Calculated properties

- Ba₆AsS₄ (Cmcm, #63): r2SCAN+rVV10 bulk modulus B0 37 GPa